MnC6H2O4N2·2H2O (P-1, No. 2) by r²SCAN -> largest site-resolved magnetic moment 4.21 Bohr magnetons, saturation magnetization 0.00 T, lowest energy among non-FM spin configurations, referenced to FM -1 meV per magnetic atom
AsCuFO4Ra (P212121, No. 19) by r2SCAN+U (remark: the magnetic order is undecided) -> largest site-resolved magnetic moment 0.75 Bohr magnetons, saturation magnetization 0.10 T, lowest energy among non-FM spin configurations, referenced to FM 0.0 meV per magnetic atom
CaMnSnO4 (Imma) by r2SCAN+U -> largest site-resolved magnetic moment 4.09 Bohr magnetons, saturation magnetization 0.00 T, lowest energy among non-FM spin configurations, referenced to FM -8 meV per magnetic atom
thorium sesquiselenide (Pnma, No. 62) by r²SCAN (remark: the magnetic order is undecided) -> largest site-resolved magnetic moment 0.05 Bohr magnetons, saturation magnetization 0.02 T, absolute spin polarisation at the Fermi level 28 %